First-principles data

With HISS, we obtain for monoclinic NiIr2Si2 (C2/m) a V/N of 13 Å³/atom.
Calculations on a (100) slab of orthorhombic MgPb2SSe2 (Imm2) (4.1 Å thick) with PET-MAD-S 1.6 (machine-learned potential) yield an E_surf of 0.3 J/m².